Simulation summary

Calculations on Al4PAs3 (P-4m2, no. 115) with PBEsol yield a C13 of 57.33 GPa, a C33 of 112.1 GPa, a C44 of 53.05 GPa, a Voigt-Reuss-Hill Poisson ratio ν_VRH of 0.271, a Vickers hardness (empirical model) of 6.178 GPa and an aggregate compressional wave velocity VP of 6.203 km s⁻¹.
With PBEsol+DMFT, we obtain for cubic perovskite MoBaO3 (uniaxially strained by +1% along [001], zero transverse strain) a largest screened d-shell local moment in the paramagnetic phase of 0.609 μB, a max. instantaneous d moment of 1.811 μB and an effective mass enhancement of 1.622.
With PBEsol, we obtain for MoBa3O6 (R-3, no. 148) (remark: without LO-TO splitting) a top zone-centre optical mode of 721 1/cm.
With HSE12s, we obtain for Zn4CdS3Te2 (R3m, no. 160) (pressurized to 2 GPa) a lowest optical-branch frequency at the BZ center (negative for an imaginary mode) of 28.24 1/cm.
With evGW@r2SCAN, we obtain for Sn2Cd2AsP3 (C2, no. 5) a calculated band-gap energy of 0.85 eV.
With r2SCAN, we obtain for HgCdS2 (I-42d, no. 122) (+1% (100) biaxial strain) (remark: without LO-TO splitting) a top zone-centre optical mode of 281 1/cm.
Calculations on ThNa2As2 (P-3m1, no. 164) (+2.4% biaxial strain parallel to (11-20), zero out-of-plane strain) with PBEsol (remark: without LO-TO splitting) yield a top zone-centre optical mode of 185 1/cm.
With r2SCAN, we obtain for CoMo (Pmma, no. 51) a density of states within about 0.2 eV of the Fermi energy of 0.855 states/eV per atom and an average electron speed at the Fermi level of 4.076 10⁵ m/s.